{"formula": "BaNiMo2O8", "sg": "R-3, No. 148", "xc": "r2SCAN+U", "Curie temperature [K]": 4.5, "mean field temperature [K]": 9.5, "Curie Weiss temperature [K]": 9.5, "magnon bandwidth [meV]": 3.7}
{"formula": "MgAl2VO6", "sg": "P1", "xc": "r2SCAN+U", "Curie temperature [K]": 5.8, "mean field temperature [K]": 7.6, "Curie Weiss temperature [K]": 7.6, "magnon bandwidth [meV]": 6.4, "spin wave stiffness [meV Å²]": 16, "exchange stiffness [pJ/m]": 0.07}
{"formula": "Fr2V3O8", "sg": "P4bm", "xc": "r2SCAN+U", "Curie temperature [K]": 0.79, "mean field temperature [K]": 1.4, "Curie Weiss temperature [K]": 1.4, "magnon bandwidth [meV]": 1.5, "spin wave stiffness [meV Å²]": 2.4, "exchange stiffness [pJ/m]": 0.00}
{"formula": "iron monoboride (FeB)", "sg": "Cmcm, No. 63", "xc": "r2SCAN", "Curie temperature [K]": 850, "mean field temperature [K]": 1160, "Curie Weiss temperature [K]": 1160, "magnon bandwidth [meV]": 568, "observed": "FeB (Pnma): Curie-Weiss temperature = 625 K; FeB (α): Curie temperature = 594 K"}